| Compound | Symmetry | Method | Result |
|---|---|---|---|
| Au₂MgY₃ | P4/mmm | r2SCAN | modulus of the gold nuclear quadrupole coupling e²Qq/h 76.4 MHz; highest NQR transition frequency for Au 38.2 MHz |
| Rh₃Mg₂La₃ | P6₃/mcm | r2SCAN | modulus of the magnesium nuclear quadrupole coupling e²Qq/h 0.705 MHz; highest NQR transition frequency for Mg 0.212 MHz; zz component of the Rh electric-field-gradient tensor in its principal axis system 11.2 ×10²¹ V/m²; Rh quadrupolar asymmetry parameter η_Q 0.24 |
| CuIrLaGe₂ | I-4m2 | r2SCAN | modulus of the iridium nuclear quadrupole coupling e²Qq/h 300 MHz; highest NQR transition frequency for Ir 150 MHz |
| Au₂BaSbSe₄ | I222 | r2SCAN+rVV10 | modulus of the gold nuclear quadrupole coupling e²Qq/h 518 MHz; highest NQR transition frequency for Au 260 MHz |